Computed values

tetragonal barium peroxide, under biaxial strain of +1.6% in the (100) plane, other dimensions fixed | PBEsol | lowest optical phonon frequency at Γ (imaginary shown as negative): 135.4 cm^-1 | mean high-frequency relative permittivity: 3.622 | orientationally averaged refractive index in the long-wavelength limit: 1.903; vs observed: unstrained BaO2 (I4/mmm): refractive index 1.85 (at 589 nm, greatest principal value)